Simulation summary

a free-standing (110) film of 8 cation layers cut from polar orthorhombic (Pca21) HfO2, polar axis c, with 1 HF taken up on each face per 36 Å² cell / r2SCAN+rVV10 (remark: not checked against measurements) / cation layer 1–2 spacing change vs. bulk (layer 1 at surface, avg. of both sides): -7.8 % / cation layer 2–3 spacing change vs. bulk (layer 1 at surface, avg. of both sides): 3.4 % / cation layer 3–4 spacing change vs. bulk (layer 1 at surface, avg. of both sides): -1.9 % / cation layer 4–5 spacing change vs. bulk (layer 1 at surface, avg. of both sides): 1.1 %
a free-standing (111) film of 8 cation layers cut from polar orthorhombic (Pca21) ZrO2, polar axis c, with 4 H2O taken up on each face per 46 Å² cell / r2SCAN+rVV10 (remark: not checked against measurements) / cation layer 1–2 spacing change vs. bulk (layer 1 at the positive polar face): 1.0 % / cation layer 2–3 spacing change vs. bulk (layer 1 at the positive polar face): 0.7 % / cation layer 3–4 spacing change vs. bulk (layer 1 at the positive polar face): 0.6 % / cation layer 4–5 spacing change vs. bulk (layer 1 at the positive polar face): 0.6 % / cation layer 5–6 spacing change vs. bulk (layer 1 at the positive polar face): 0.7 % / cation layer 6–7 spacing change vs. bulk (layer 1 at the positive polar face): 0.6 %